Sn<sub>3</sub>S<sub>3</sub>Te<sub>2</sub>Se, two-dimensional crystal / DFT-PBE (remark: doubtful) / E<sub>vac</sub> − E<sub>VBM</sub> 5.79 eV